Calculated properties

Within vdW-DF3-opt1, In4Pb3GeTe4 (space group Pm) (remark: doubtful: it includes the strain energy of another functional's geometry) is found to have an energy of mixing from InGeTe and InPbTe in the R-3m structure of 3.569 meV/atom.